Computed values

At the HISS level, CuHg2GaSe4 in I-4 shows a volume of 25.0 Å³ per atom.